Simulation summary

* gaseous PMe2(NHMe), name: dimethyl(methylamino)phosphine: G0W0@ωB97X-D3(BJ)//ωB97X-D3(BJ) vertical ionization energy from occupied level 7 (counted from the HOMO, degenerate levels as one) 14.7 eV, vertical ionization energy from occupied level 8 (counted from the HOMO, degenerate levels as one) 14.9 eV, vertical ionization energy from occupied level 9 (counted from the HOMO, degenerate levels as one) 15.3 eV, vertical ionization energy from occupied level 10 (counted from the HOMO, degenerate levels as one) 16.2 eV, vertical ionization energy from occupied level 11 (counted from the HOMO, degenerate levels as one) 18.2 eV
* gaseous Ta(NEt)F3, name: (ethylimido)trifluorotantalum: G0W0@ωB97X-D3(BJ)//ωB97X-D3(BJ) (remark: not checked against measurements) vertical ionization energy from occupied level 7 (counted from the HOMO, degenerate levels as one) 15.9 eV, vertical ionization energy from occupied level 8 (counted from the HOMO, degenerate levels as one) 16.0 eV, vertical ionization energy from occupied level 9 (counted from the HOMO, degenerate levels as one) 16.2 eV, vertical ionization energy from occupied level 10 (counted from the HOMO, degenerate levels as one) 16.4 eV, vertical ionization energy from occupied level 11 (counted from the HOMO, degenerate levels as one) 16.5 eV, vertical ionization energy from occupied level 12 (counted from the HOMO, degenerate levels as one) 19.9 eV